Task: estimate the HSE06 on r2SCAN geometries result for the recoil ejection of F from the surface of a-HfO2 with F (reconstructed) (F sitting 1.66 Å below the top atom, 2-fold coordinated to substrate Hf, kicked straight out along the normal, lateral cell area 1.19 nm², 0 K) (remark: not checked against measurements; a learned potential made the glass).
Answer: unrelaxed binding energy of F (cost of removal as a neutral atom, all atoms fixed) 7.31 eV

Q: What does HSE06 give for B on Si's site next to interstitial K in alpha-quartz SiO2 (P3221) (charge +1, spin 1/2, about C1 symmetry, nucleus: Si with 4 O at 1.59 to 1.65 Å, 1.65 Å from the atom with the most spin)?
A: The spin density integrated over the atom's Voronoi cell is -0.006 electrons, the s-orbital spin population in the atom's PAW sphere is -0.004 electrons, the atomic p spin population ρp (PAW sphere) is -0.009 electrons and the atomic d spin population ρd (PAW sphere) is 0.001 electrons.

Q: What does RPBE-D3//r2SCAN+rVV10 give for InMe3 adsorbed on hydroxylated α-Al2O3(1-102), with 4.1 terminal OH and 4.1 bridging OH per nm² (intact molecule, surface coverage 0.82 nm^-2) (remark: not checked against measurements)?
A: The adsorption energy E_ads (negative = exothermic) is -1.05 eV.

Task: estimate the PBEsol result for Ruddlesden-Popper Sr4Zr3O10 ((001) film at 0% biaxial strain, space group P21/c) (remark: not checked against measurements; the Ruddlesden-Popper cell can't hold tilts that may lower it).
Answer: strain energy relative to the unstrained cell 0.3 meV per formula unit and mean biaxial stress (negative if compressive) 0.0 GPa

Task: estimate the HSE06 result for interstitial oxygen close to the interface of m-ZrO2(001) with amorphous SiO2 (d = 4.1 Å from interface 1 into a-SiO2, bonding: 2 Si (q = 0), 2 Si (q = -2)) (remark: one site in one model; the defect moves or rebonds away from this site).
Answer: total spin moment in charge state 0 0.00 Bohr magnetons, shortest interatomic distance from the O atom to a bonded neighbour, Si, charge state 0 1.611 Å and Q(O) from IAO analysis, charge state 0 -0.93 e

Task: estimate the CCSD(T)//ωB97X-D3(BJ) result for the gas-phase dissociative electron attachment e⁻ + B(CH2tBu)Cl2 → B(CH2tBu)Cl + Cl⁻ (remark: not checked against measurements).
Answer: thermodynamic threshold (T = 0 K) 1.59 eV

Q: What does r2SCAN+rVV10 give for the etch step (*Ge)2(*SiH)Ge• + CH3Cl(g) → (*Ge)2(*SiH)GeCl + CH3(g) (the dangling bond taking Cl from CH3Cl) on (2×1)-reconstructed Si0.5Ge0.5(100) surface with each dimer atom terminated by one hydrogen atom (in-plane cell area of 1.22 nm²) (remark: one random arrangement of the alloy)?
A: The vibrational zero-point correction to ΔE‡ with respect to the pre-reaction adsorption complex is -0.08 eV, the ZPE correction to the transition-state energy relative to the separated reactants is -0.07 eV, the ΔE_ZPE of adsorption into the pre-reaction state is 0.01 eV and the ZPE contribution to the overall reaction energy (reactants and products both separated) is -0.18 eV.

Task: estimate the DD-PBE0 on HSE06 geometries result for the W_Hf-Vac_O complex in ordered Hf0.5Zr0.5O2 (Pc) (polar orthorhombic phase, Hf and Zr in alternate (001) planes, charge +3, spin 1/2, on the O site with 2 Hf and 2 Zr at a mean 2.19 Å, about C1 symmetry, nucleus: W with 6 O at 1.81 to 2.13 Å, part of the defect and with the most spin) (remark: transition-metal guests' couplings missed their lab check; the orbital term is left out, and may be large; the isotropic part lacks core polarization).
Answer: b(¹⁸³W) (hyperfine tensor with A∥ = a + 2b) -35.1 MHz

Task: estimate the r2SCAN+rVV10 result for a Cl atom (in Cl3Ti; bonded to Ti) of the adsorbed product of the step TiCl4 → TiCl3* + Cl* on uncovered (111) face of iridium (0.98 nm⁻² coverage) (remark: the product may have lower forms).
Answer: Cl-Ti bond distance 2.20 Å and height h above the top non-H atom of the adsorbate-free slab 3.8 Å

Task: estimate the r2SCAN ΔSCF on r2SCAN+rVV10 geometries result for a C atom (in C6H17HfN2O; bonded to 3 H and N; one of 2 alike) of the adsorbed product of the step O-Hf(NEtMe)3* + H2O → O-Hf(NEtMe)2(OH)* + HNEtMe (earlier: Hf(NEtMe)4 binds at O-H and loses NEtMe as HNEtMe) on (001)-oriented monoclinic ZrO2 after surface hydroxylation (7.5 × 10¹⁴ OH/cm² in bridging sites) (0.93 nm⁻² coverage) (remark: not checked against measurements; the product may have lower forms).
Answer: core-level C 1s binding-energy shift relative to C bonded to 3 H and N in gaseous Hf(NEtMe)4, a mean over 4 such atoms -0.61 eV, ΔBE_initial(C 1s) vs. C bonded to 3 H and N in gas-phase Hf(NEtMe)4, 4-atom mean 0.09 eV and screening contribution to the C 1s CLS relative to gas-phase TEMAHf (C bonded to 3 H and N, averaged over 4 such atoms) -0.70 eV

Q: What does r2SCAN ΔSCF on r2SCAN+rVV10 geometries give for a surface N atom (bonded to 2 H and Al, and to Sn of the adsorbate; donating an H bond to N; level with the adsorbate-free surface's top heavy atom) beside the adsorbed product of the step N-H* + Sn(NMe2)4 → N-Sn(NMe2)3* + HNMe2 on AlN (10-10) face with all top aluminum sites singly occupied by NH2 and all top nitrogen sites singly occupied by hydrogen (1.08 nm⁻² coverage) (remark: its lab check passed, but had no case like this; the product may have lower forms)?
A: The N 1s core ionization energy (relative to the vacuum level of the surface with no adsorbate, calibrated using one experimental peak) is 402.11 eV, the N 1s relative binding energy (substrate line set to zero) is 1.24 eV, the initial-state N 1s chemical shift referenced to the substrate signal is 0.60 eV and the ΔBE_final(N 1s) vs. substrate peak is 0.64 eV.

Task: estimate the scalar-relativistic PBE0 result for an isolated system of one neutral lutetium atom and one neutral rhenium atom (lowest-energy state found, with respect to the isolated atoms) (remark: not checked against measurements).
Answer: interaction energy at a separation of 0.4 Å 10119.3 eV, interaction energy at a separation of 0.45 Å 7052.7 eV, interaction energy at a separation of 0.5 Å 4960.7 eV, interaction energy at a separation of 0.6 Å 2519.8 eV, interaction energy at a separation of 0.7 Å 1346.9 eV and interaction energy at a separation of 0.8 Å 756.6 eV

Task: estimate the DD-PBE0 on HSE06 geometries result for the K_Ga defect in wurtzite GaN (P6_3mc) (charge -1, spin 1/2, about Cs symmetry, nucleus: Ga with 4 N at 1.93 to 1.96 Å, 1.96 Å from the atom with the most spin) (remark: the isotropic part lacks core polarization).
Answer: ⁶⁹Ga isotropic hyperfine coupling -74.8 MHz and dipolar hyperfine coupling T(⁶⁹Ga) (A∥ = A_iso + 2T) -2.45 MHz

Q: What does r2SCAN on r2SCAN+rVV10 geometries give for a Cl atom (in Cl3H3N2W; bonded to W; one of 3 alike) of the adsorbed product of the step N-WCl4* + N2H4 → N-WCl3(NHNH2)* + HCl (earlier: WCl5 binds at N-H and loses Cl as HCl) on β-Si3N4(0001) with 6.0 NH2 and 6.0 NH per nm² (coverage 0.67 per nm²) (remark: the product may have lower forms)?
A: The Bader charge on Cl in the ground state is -0.62 e, the Bader charge of Cl with the core hole (hole charge included) is 0.04 e, the core-hole-induced increase in the adsorbate's Bader electron count (overestimates CT) is 0.21 and the range (max − min) of Cl 2p3/2 shifts over like atoms in the initial-state approximation is 0.38 eV.

Task: estimate the LAK on r2SCAN geometries result for an O atom (bonded to 1 Ga and 2 Zn; 2.42 Å from the defect) at an O vacancy (charge +2; the missing O was bonded to 2 Ga and 1 Zn; nearest metals Zn at 1.8 Å, Ga at 2.0 Å, Ga at 2.4 Å, Ga at 3.0 Å and Zn at 3.2 Å) in amorphous Ga-Zn oxide (Ga:Zn = 1:1) (remark: such values missed their lab check; a learned potential made the glass).
Answer: oxygen-17 quadrupolar coupling C_Q 4.77 MHz

Q: What does harmonic transition-state theory on RPBE//rev-vdW-DF2 give for the reaction MoN(PF3)2* → MoN(PF3)* + PF3* on Mo/N-terminated β-Mo2N(001) (remark: the barrier may be too low, as DFT didn't follow the whole path; an earlier saddle may be higher)?
A: The log10 of the forward rate constant in s⁻¹ at 200 °C is 3.8, the log10 of the forward rate constant in s⁻¹ at 300 °C is 5.4 and the log10 of the forward rate constant in s⁻¹ at 400 °C is 6.5.

Q: What does RPBE//rev-vdW-DF2 give for CF3C(O)O adsorbed on Rh(100) (remark: the same calculation in rev-vdW-DF2 missed its lab check)?
A: The formation energy relative to H2O(g), CH4(g), HF(g) and H2(g) is 5.00 eV.

Task: estimate the r2SCAN+rVV10 result for Pb single atom on defective free-standing 1H-WSe2 monolayer with a four-atom vacancy (1 W + 3 neighbouring Se) cut from the upper side (at the lowest-energy site).
Answer: height above the mid-plane of the sheet 0.97 Å, Bader charge of Pb 0.46 e, Hirshfeld spin population of Pb, N↑ − N↓ 0.00 Bohr magnetons, total magnetisation 0.0 Bohr magnetons, nearest-neighbor Pb–Se distance 3.03 Å and nearest-neighbor Pb–W distance 3.10 Å

Task: estimate the PBEsol result for Ru (Fm-3m) (stretched equally in all directions within (110), thickness unconstrained) (remark: past the first instability in r2SCAN).
Answer: mean in-plane true stress σ∥ (biaxial ε = 4%) 24.2 GPa, mean in-plane true stress σ∥ (biaxial ε = 6%) 32.7 GPa, mean in-plane true stress σ∥ (biaxial ε = 8%) 39.1 GPa, mean in-plane true stress σ∥ (biaxial ε = 10%) 43.5 GPa, mean in-plane true stress σ∥ (biaxial ε = 12%) 46.2 GPa and mean in-plane true stress σ∥ (biaxial ε = 14%) 47.5 GPa

Q: What does B3LYP-D4/C-PCM give for the splitting of the silicon model compound SiF3-SiH2OH at the Si-Si bond by the F⁻ anion in water (microsolvated by 3 extra waters, 1 mol/L etchant, associative route) (remark: this method missed its lab check)?
A: The ΔG at 25 °C from the lower to the upper of the two points defining the ωB97M-V barrier is 94.6 kJ/mol.

Q: What does HSE06 on r2SCAN geometries give for a Zn atom (bonded to 4 O at 1.98 to 2.18 Å) in amorphous InGaZnO_x (In/Ga/Zn molar ratio 1/1/2) (melt-quench model no. 8, without defects) (remark: such values missed their lab check; a learned potential made the glass)?
A: The ⁶⁷Zn quadrupole coupling constant (C_Q) is 18.4 MHz.

Task: estimate the harmonic transition-state theory on r2SCAN+rVV10//rev-vdW-DF2 result for the reaction SiHCl3* → SiCl3* + H* on Si-terminated tetragonal WSi2(112) precovered with 9.6 CO per nm² (1.24 nm² cell) (remark: the same calculation in rev-vdW-DF2 missed its lab check on clean surfaces' barriers; the surface itself rearranges; the layer rearranges into a lower form than its reference; the layer has a lower arrangement that the search missed; the barrier may be far too high, as the path may not begin at the reactant's lowest pose; the saddle has no imaginary mode on a rigid slab; a structure isn't fully relaxed; counts from the reactant's rearranged layer; the top may be too high, as its layer is in a higher form than the reactant's; the search may have missed a lower arrangement of the layer; may include a further rebuilding of the surface; the layer is metastable; the saddle is mainly another motion than the bond's breaking; may be too fast, as any rise to the separated fragments isn't counted).
Answer: log10 of the forward rate constant in s⁻¹ at 200 °C -5.4, log10 of the forward rate constant in s⁻¹ at 300 °C -2.4 and log10 of the forward rate constant in s⁻¹ at 400 °C -0.2

Task: estimate the r2SCAN ΔSCF on r2SCAN+rVV10 geometries result for a C atom (in CH4AlO; bonded to 3 H and Al) of the adsorbed product of the step O-AlMe2* + H2O → O-AlMe(OH)* + CH4 (earlier: AlMe3 monomer binds at O-H and loses Me as CH4) on La2O3(0001) (hexagonal, hydroxylated, 10.0 OH/nm²) (0.83 nm⁻² coverage) (remark: not checked against measurements; one of several forms of this termination; the surface is metastable, as it has a lower form; the product may have lower forms).
Answer: C 1s BE shift (initial-state only, vs. C bound to 3 H and Al in Me3Al gas) -0.74 eV

Task: estimate the transition-state theory with Eckart tunneling on ωB97M-V//ωB97X-D3(BJ) result for the gas-phase ligand-exchange reaction RhCl3 + Si2H6 → RhHCl2 + SiH3SiH2Cl (remark: not checked against measurements; in ωB97M-V at 300 °C it's limited by collisions, so only an upper bound; a ground state's spin is unsure; needs a change of spin, so may be far slower; overstated, as the saddle lies below the reactants; a path in another spin may be far faster).
Answer: log10 of the high-pressure rate constant k∞ (cm³ molecule⁻¹ s⁻¹) on the triplet potential energy surface at T = 100 °C -9.5, log10 of the high-pressure rate constant k∞ (cm³ molecule⁻¹ s⁻¹) on the triplet potential energy surface at T = 200 °C -9.5, log10 of the high-pressure rate constant k∞ (cm³ molecule⁻¹ s⁻¹) on the triplet potential energy surface at T = 300 °C -9.5 and log10 of the high-pressure rate constant k∞ (cm³ molecule⁻¹ s⁻¹) on the triplet potential energy surface at T = 400 °C -9.8

Q: What does CCSD(T)//ωB97X-D3(BJ) give for the gas-phase ion-pair formation e⁻ + BBr3(PMe3) → BBr3⁻ + PMe3⁺ + e⁻ (remark: not checked against measurements)?
A: The thermodynamic threshold (T = 0 K) is 8.49 eV.

Task: estimate the LDA result for Ti-substituted Pca2₁ HfO2, 6.25% of cation sites (biaxially strained (0%) (001) film, single Hf30Ti2O64 SQS, coherent polarization reversal by exchange of the polar and nonpolar spacer layers) (remark: the same calculation in r2SCAN+rVV10 missed its lab check; real films switch at far lower fields).
Answer: forward intrinsic coercive field (maximum-slope estimate from the switching path) 25.9 MV/cm and Ec (intrinsic, max. path slope, backward) 23.7 MV/cm

Task: estimate the r2SCAN+rVV10 result for one Kr atom in La2Si2O7 glass (at the TS, bottleneck of one cell, d(center–nearest atom) = 1.75 Å in the unperturbed host, guest–host d_min = 2.71 Å for Kr···O) (remark: a learned potential made the glass; bonds of the glass change; what the saddle joins is unconfirmed; one of the path's saddles is unconfirmed, so the barrier may be too low; a lower path may be missing).
Answer: Bader charge on Kr 0.03 e, maximum atomic displacement of the glass 1.52 Å and glass strain energy 2.10 eV

Q: What does HSE06 on r2SCAN geometries give for an O atom (bonded to 1 In and 2 Ga; 2.08 Å from the defect) at an O vacancy (charge +2; the missing O was bonded to 3 Ga; nearest metals Ga at 1.9 Å, Ga at 1.9 Å, Ga at 2.0 Å, Ga at 3.5 Å and Ga at 3.6 Å) in amorphous oxide of In and Ga in the atomic ratio 1:5 (remark: such values missed their lab check; a learned potential made the glass)?
A: The oxygen-17 quadrupolar coupling C_Q is 6.24 MHz.

Q: What does LAK on r2SCAN geometries give for an O atom (bonded to 3 Zn; 2.30 Å from the defect) at interstitial H (charge +1; as a hydroxyl; nearest metals Ga at 2.4 Å, Zn at 2.6 Å, Zn at 2.7 Å, In at 2.7 Å and Ga at 3.0 Å) in amorphous InGaZnO_x (In/Ga/Zn molar ratio 2/1/3) (remark: such values missed their lab check; a learned potential made the glass)?
A: The oxygen-17 quadrupolar coupling C_Q is 3.43 MHz.

Task: estimate the r2SCAN ΔSCF on r2SCAN+rVV10 geometries result for a surface Zn atom (bonded to 3 F and O, and to O of the adsorbate; 1.2 Å below the adsorbate-free surface's top heavy atom) beside intact adsorbed HCOOH on fluorinated wurtzite ZnO(10-10) with 11.9 F per nm² (0.75 nm⁻² coverage) (remark: its lab check passed, but had no case like this; the surface is metastable, as it has a lower form; its calibration, in a metal, may not carry over; at best metastable, as a reacted form is lower).
Answer: Zn 2p3/2 core ionization energy (relative to the vacuum level of the surface with no adsorbate, calibrated using one experimental peak) 1028.37 eV